cesium metaarsenite (#57); r2SCAN; crystal density 4.38 g cm⁻³; signed distance to the hull of all other phases (positive above) -6 meV atom⁻¹; crystal binding energy relative to isolated atoms 3.93 eV atom⁻¹
YAg4In (F-43m); r2SCAN; crystal density 8.79 g cm⁻³; crystal binding energy relative to isolated atoms 3.25 eV atom⁻¹; total DOS at the Fermi energy 0.063 per eV per atom
potassium thioantimonite (#160); r2SCAN; formation enthalpy -1.10 eV atom⁻¹
AlScSe3 (#6); r²SCAN+rVV10; static dielectric constant ε0 10.8